{"compound": "InGaZnO₄ in a low-density amorphous state at 5.53 g/cm³", "system": "O atom (bonded to 2 In and 1 Zn; 2.80 Å from the defect) at interstitial H (charge -1; as a hydroxyl; nearest metals Ga at 2.2 Å, Zn at 2.4 Å, In at 2.7 Å, Ga at 2.8 Å and Zn at 2.9 Å)", "method": "HSE06 on r²SCAN geometries", "remark": "such values missed their lab check; a learned potential made the glass; metals trap two of the electrons, and in HSE06 such forms are almost never as stable as charge +1; includes a lasting rearrangement of the glass", "¹⁷O NMR quadrupolar coupling parameter C_Q [MHz]": 4.73}
{"compound": "reactant complex of the gas-phase protolysis Rh(acac)(cod) + HI → Rh(cod)I + Hacac", "system": "singlet; Hacac: acetylacetone (enol), acac: acetylacetonate, cod: 1,5-cyclooctadiene", "method": "ωB97X-D3(BJ)", "length of the Rh–O bond that is cleaved in the reaction [Å]": 2.04, "Mayer bond index of the Rh-O bond that the reaction cleaves": 0.81, "length of the H–I bond that is cleaved in the reaction [Å]": 1.68, "Mayer bond index of the H-I bond that the reaction cleaves": 0.81, "Rh–I distance (bond formed in the reaction) [Å]": 3.60, "Mayer bond order (MBO) of the Rh–I bond created during the reaction": 0.16}
{"compound": "low quartz (silicon(IV) oxide)", "system": "O–C defect pair (Oᵢ–C_Si), ground-state structure at each charge state q", "method": "DFT (r2SCAN)", "remark": "not checked against measurements", "(+/0) level relative to the valence band maximum [eV]": 0.95, "linear pressure coefficient of ε(+1/0) − E_VBM [meV/GPa]": 0, "pressure coefficient of EC − ε(+1/0) [meV/GPa]": 93}
{"compound": "W(110), with half a layer of O in threefold hollows (2×1)", "system": "reaction aniline → NHPh* + H* (by N-H scission, on the surface's metal atoms), 1.13 nm² cell", "method": "optB88-vdW//r²SCAN+rVV10", "remark": "not checked against measurements", "energy change of reaction from isolated reactants to adsorbed products [eV]": -1.66}
{"compound": "Hf(NH2) adsorbed on Hf/N-terminated HfN(100)", "method": "rev-vdW-DF2", "remark": "this method missed its lab check", "formation energy, ΔE_form, using solid Hf, NH₃ gas and H₂ gas as references [eV]": 0.14}
{"compound": "Ru(0001), with a full layer of H in fcc hollows", "system": "C atom (bonded to 2 N, and to Ru of the surface) of intact adsorbed 1,3-dimethylimidazol-2-ylidene, coverage 0.99 per nm²", "method": "r²SCAN ΔSCF on r²SCAN+rVV10 geometries", "remark": "not checked against measurements; at best metastable, as a reacted form is lower", "core-level C 1s binding-energy shift (relative to C bonded to 2 N in gaseous IMe, after adding the adsorbate-free surface's work function) [eV]": 0.97, "initial-state part of the C 1s shift (relative to C bonded to 2 N in gaseous IMe, after adding the adsorbate-free surface's work function) [eV]": 3.58, "final-state (screening) part of the C 1s shift (relative to C bonded to 2 N in gaseous IMe, after adding the adsorbate-free surface's work function) [eV]": -2.61}
{"compound": "cubic aluminum monophosphide", "system": "substitutional Sb on the Al site (Sb_Al), +2 charge state, 1 × 10²⁰ defects per cm³, excluding phonon scattering by free carriers", "method": "r²SCAN + T-matrix and Boltzmann transport", "remark": "this method missed its lab check on dopants that give free carriers", "average phonon-defect scattering rate at 1 THz due to the mass difference only [ns⁻¹]": 0.52, "average phonon-defect scattering rate at 1.5 THz due to the mass difference only [ns⁻¹]": 4.0, "average phonon-defect scattering rate at 2 THz due to the mass difference only [ns⁻¹]": 28, "average phonon-defect scattering rate at 3 THz due to the mass difference only [ns⁻¹]": 220, "average phonon-defect scattering rate at 4 THz due to the mass difference only [ns⁻¹]": 73, "average phonon-defect scattering rate at 6 THz due to the mass difference only [ns⁻¹]": 58}
{"compound": "CH₂CHNH(ads) → CH₂CHN(ads) + H(ads) on NiAl(110) with mixed Al/Ni termination", "method": "RPBE//rev-vdW-DF2", "remark": "not checked against measurements", "reaction energy E_rxn, non-interacting separate adsorbates [eV]": -0.01}
{"compound": "bare Mo(110) versus amorphous SiO2 with 4.1 OH per nm²", "system": "initial uptake of Mo(CO)6 after the inhibitor pyridine (100 Pa; a full layer wherever it stays), precursor at 10 Pa", "method": "transition-state theory on optB88-vdW//r²SCAN+rVV10 (no better than guessing on published processes)", "remark": "r2SCAN+rVV10 missed its lab check on sticking probabilities; first steps on ideal surfaces, not a film's selectivity; one patch of a glass that a learned potential made; the slab has a lower form; this approach missed its lab check on selectivity; uptake on Mo(110) is rough", "log10 of the ratio of the uptake rate on Mo(110) to that on SiO₂ at 150 °C": -37.3, "log10 of the ratio of the uptake rate on Mo(110) to that on SiO₂ at 250 °C": -30.8, "log10 of the ratio of the uptake rate on Mo(110) to that on SiO₂ at 350 °C": -26.3}
{"compound": "the transition state of the gas-phase silylation Ni(CH2CHCH2)Cp + Si2H6 → Ni(SiH3)Cp + SiH3CH2CHCH2", "system": "singlet path", "method": "ωB97X-D3(BJ)", "imag. freq. (abs. value) [1/cm]": 158, "r_Ni–Si (extra reactant–reactant bond) [Å]": 2.35, "Ni-Si MBO (additional reactant–reactant bond)": 0.44, "r_C–Si (extra reactant–reactant bond) [Å]": 2.86, "C-Si MBO (additional reactant–reactant bond)": 0.15, "Hirshfeld charge of the first reactant fragment [e]": 0.07}
{"compound": "a-Si₃N₄ surface bearing 4.3 NH₂ groups and 4.3 NH groups per nm²", "system": "imidazole adsorbed, 1.16 nm² supercell, gas pressure 10 Pa", "method": "transition-state theory on r²SCAN+rVV10", "remark": "not checked against measurements; one patch of a glass that a learned potential made; the slab has a lower form", "log₁₀ of the equilibrium fractional surface coverage of the undissociated molecule at 250 °C, reactions excluded": -4.5}
{"compound": "amorphous mixed oxide of indium, gallium and zinc in the atomic proportions 1:1:4", "system": "O atom (bonded to 4 Zn; 2.90 Å from the defect) at interstitial H (charge +1; as a hydroxyl; nearest metals Zn at 2.3 Å, Zn at 2.4 Å, Zn at 2.5 Å, Zn at 2.6 Å and In at 2.7 Å)", "method": "HSE06 on r²SCAN geometries", "remark": "such values missed their lab check; a learned potential made the glass; the sign means little, as η is near 1", "¹⁷O NMR quadrupolar coupling parameter C_Q [MHz]": -1.76}
{"compound": "clean molybdenum (110) surface", "system": "reaction Hf(OtBu)4 → Hf(OtBu)3* + OtBu* (Hf(OtBu)4 = tetrakis(tert-butoxo)hafnium), in-plane cell area 1.54 nm²", "method": "optB88-vdW//r²SCAN+rVV10", "remark": "not checked against measurements", "reaction energy from the separated reactants to the adsorbed products, with the surface annealed [eV]": -3.45}
{"compound": "loss of one H atom from adsorbed CH₃OH to the Rh(111) surface, leaving CH₃O* and H*, at a CO precoverage of 9.9 per nm²", "system": "slab cell with a surface area of 1.01 nm²", "method": "RPBE//rev-vdW-DF2", "remark": "the barrier may be too high, as the path starts above the reactants' lowest state; the reactant is unbound in this method, so this means little", "reaction barrier measured from the adsorbed reactant [eV]": 1.48}
{"compound": "Hf-substituted Cu(110) (one host atom replaced in the top layer)", "method": "rev-vdW-DF2", "remark": "this method missed its lab check on pure metals", "Hf_Cu defect formation energy with chemical potentials from solid Hf and solid Cu [eV]": 0.48, "seg. energy (ref. like site at depth 3.7 Å, negative favors this site) [eV]": 0.18}
{"compound": "antiparallel bilayer SnS₂ halfway between the AbC AcB and AbC BaC stackings", "system": "site order bottom to top, uppercase = anion, symmetric double-gate doping, Tel = 300 K, fixed ions", "method": "r²SCAN+rVV10", "remark": "not checked against measurements", "electronic free energy relative to AbC AcB stacking with 3×10¹³ holes per cm² [meV per unit cell]": 16.27, "electronic free energy relative to AbC AcB stacking with 1×10¹³ holes per cm² [meV per unit cell]": 16.45, "electronic free energy relative to AbC AcB stacking with 0.3×10¹³ holes per cm² [meV per unit cell]": 16.43, "electronic free energy relative to AbC AcB stacking with no carriers [meV per unit cell]": 16.41, "electronic free energy relative to AbC AcB stacking with 0.3×10¹³ electrons per cm² [meV per unit cell]": 16.19, "electronic free energy relative to AbC AcB stacking with 1×10¹³ electrons per cm² [meV per unit cell]": 15.76}